Simulation summary

wurtzite GaN (space group P63mc), Ir on Ga's site, net spin 1 μB at charge +1 and 2 μB at charge 0 by HISS + one-dimensional multiphonon theory with HSE06 coupling (remark: the carrier changes its orbital on the way; from an extrapolated curve; other routes probably dominate; such values missed their lab check badly, and real capture can be far faster) → direct multiphonon electron capture cross-section at 300 K, charge state +1 7.2e-19 cm², direct multiphonon hole capture cross-section at 300 K, charge state 0 1.8e-21 cm²
InGaZnO4 (space group P2/m), Li on Zn's site next to a vacancy of O, with its cations ordered, on the O site with 3 In + 1 Zn neighbours at a mean 2.12 Å, net spin 1 μB at charge 0 and 0 μB at charge -1 by r2SCAN + one-dimensional multiphonon theory with HSE06 coupling (remark: one charge is never the lowest (negative U); one charge would lose its carrier to a band; such values missed their lab check badly, and real capture can be far faster) → direct multiphonon electron capture cross-section at 300 K, charge state 0 1.5e-17 cm²
beta-Si₃N₄, titanium-on-silicon substitution (Ti_{Si}), μ_tot(q = -1) = 1 μB, μ_tot(q = -2) = 2 μB by r2SCAN + one-dimensional multiphonon theory with HSE06 coupling (remark: other routes probably dominate; depends on where the coupling is taken; such values missed their lab check badly, and real capture can be far faster) → direct multiphonon electron capture cross-section at 300 K, charge state -1 4.4e-21 cm²
monoclinic HfO₂, interstitial hydrogen next to a lanthanum-on-hafnium substitution (Hᵢ–La_{Hf}), μ_tot(q = 0) = 0 μB, μ_tot(q = -1) = 1 μB by HISS + one-dimensional multiphonon theory with HSE06 coupling (remark: one charge is never the lowest (negative U); from an extrapolated curve; such values missed their lab check badly, and real capture can be far faster) → direct multiphonon electron capture cross-section at 300 K, charge state 0 8.4e-16 cm²
diamond cubic Si (space group Fd-3m), Au on Si's site next to C on Si's site, net spin 1 μB at charge 0 and 2 μB at charge -1 by HSE06 + one-dimensional multiphonon theory (remark: the spin is unsure; other routes probably dominate; such values missed their lab check badly, and real capture can be far faster) → direct multiphonon electron capture cross-section at 300 K, charge state 0 7.9e-22 cm², direct multiphonon electron capture cross-section at 150 K, charge state 0 1.3e-23 cm², direct multiphonon electron capture cross-section at 450 K, charge state 0 8.9e-21 cm², electron capture coefficient Cn at 300 K by direct multiphonon capture, initial charge state 0 1.6e-14 cm³/s, Ea of the electron capture cross section around 300 K, defect initially in charge state 0 0.16 eV
beta-Ga₂O₃ (space group C2/m, #12), interstitial hydrogen next to a vacancy on the oxygen sublattice (Hᵢ–V_{O}), O sublattice position coordinated by 4 Ga atoms, mean separation 2.01 Å, total spin magnetization 0 μB (charge state +3), 1 μB (charge state +2), metastable state of the +2 defect by DD-r2SCAN + one-dimensional multiphonon theory with HSE06 coupling (remark: one charge is never the lowest (negative U); the pair isn't bound at some charges; from an extrapolated curve; near or past the s-wave limit, so it only shows fast capture; such values missed their lab check badly, and real capture can be far faster) → direct multiphonon electron capture cross-section at 300 K, charge state +3 1.3e-11 cm²
alpha-Al₂O₃ (space group R3̄c, #167), hafnium-on-aluminum substitution (Hf_{Al}), μ_tot(q = -1) = 0 μB, μ_tot(q = -2) = 1 μB by HSE06 + one-dimensional multiphonon theory (remark: depends on where the coupling is taken; such values missed their lab check badly, and real capture can be far faster) → direct multiphonon electron capture cross-section at 300 K, charge state -1 2.2e-22 cm², direct multiphonon electron capture cross-section at 450 K, charge state -1 3.4e-21 cm², electron capture coefficient Cn at 300 K by direct multiphonon capture, initial charge state -1 4.1e-15 cm³/s, Ea of the electron capture cross section around 300 K, defect initially in charge state -1 0.19 eV
zincblende Si₀.₅Ge₀.₅, manganese-on-silicon substitution (Mn_{Si}), atomically ordered alloy, net magnetization 4 μB/cell (q = -1), 5 μB/cell (q = -2) by HISS + one-dimensional multiphonon theory with HSE06 coupling (remark: other routes probably dominate; such values missed their lab check badly, and real capture can be far faster) → direct multiphonon electron capture cross-section at 300 K, charge state -1 4.2e-22 cm²
monoclinic ZrO₂, silicon-on-zirconium substitution (Si_{Zr}), total magnetic moment 1 μB for q = +1 and 0 μB for q = 0, metastable configuration at q = +1 by DD-r2SCAN + one-dimensional multiphonon theory with HSE06 coupling (remark: the host also self-traps holes; from an extrapolated curve; near or past the s-wave limit, so it only shows fast capture; such values missed their lab check badly, and real capture can be far faster) → direct multiphonon hole capture cross-section at 300 K, charge state 0 2.6e-14 cm²
4H-SiC (space group P6₃mc, #186), silver-on-silicon substitution (Ag_{Si}), hexagonal Si site, spin moment 2 μB in charge state -1 and 1 μB in charge state -2 by r2SCAN + one-dimensional multiphonon theory with HSE06 coupling (remark: the spin is unsure; from an extrapolated curve; other routes probably dominate; such values missed their lab check badly, and real capture can be far faster) → direct multiphonon electron capture cross-section at 300 K, charge state -1 2.3e-20 cm², direct multiphonon hole capture cross-section at 300 K, charge state -2 1e-22 cm²
AlN, vacancy on the aluminum sublattice next to a beryllium-on-aluminum substitution (V_{Al}–Be_{Al}), total magnetic moment 1 μB for q = +1 and 0 μB for q = 0, metastable configuration at q = +1 by r2SCAN + one-dimensional multiphonon theory with HSE06 coupling (remark: the same atoms are lower as another defect; may be a broken-symmetry spin state; the spin is unsure; the carrier changes its orbital on the way; from an extrapolated curve; near or past the s-wave limit, so it only shows fast capture; such values missed their lab check badly, and real capture can be far faster) → direct multiphonon hole capture cross-section at 300 K, charge state 0 1e-16 cm²
HfSiO4 (space group I41/amd), vacancy of Si, net spin 1 μB at charge -3 and 0 μB at charge -4, in a metastable form at charge -4 by DD-r2SCAN + one-dimensional multiphonon theory with HSE06 coupling (remark: one charge is never the lowest (negative U); from an extrapolated curve; other routes probably dominate; depends on where the coupling is taken; such values missed their lab check badly, and real capture can be far faster) → direct multiphonon hole capture cross-section at 300 K, charge state -4 2.2e-24 cm²
quartz (SiO₂) (space group P3₂21, #154), vacancy on the oxygen sublattice next to an arsenic-on-silicon substitution (V_{O}–As_{Si}), total magnetic moment 0 μB for q = +1 and 1 μB for q = 0, metastable configuration at q = 0 by r2SCAN + one-dimensional multiphonon theory with HSE06 coupling (remark: one vibration describes it poorly; from an extrapolated curve; near or past the s-wave limit, so it only shows fast capture; such values missed their lab check badly, and real capture can be far faster) → direct multiphonon electron capture cross-section at 300 K, charge state +1 4e-14 cm²
Ge, copper on a lattice site (Cu_{Ge}), μ_tot(q = -2) = 1 μB, μ_tot(q = -3) = 0 μB by HISS + one-dimensional multiphonon theory with HSE06 coupling (remark: such values missed their lab check badly, and real capture can be far faster) → direct multiphonon electron capture cross-section at 300 K, charge state -2 2.1e-19 cm²
ZnO, rhodium-on-zinc substitution (Rh_{Zn}), μ_tot(q = +1) = 2 μB, μ_tot(q = 0) = 3 μB by r2SCAN + one-dimensional multiphonon theory with HSE06 coupling (remark: one vibration describes it poorly; other routes probably dominate; such values missed their lab check badly, and real capture can be far faster) → direct multiphonon electron capture cross-section at 300 K, charge state +1 1.1e-19 cm²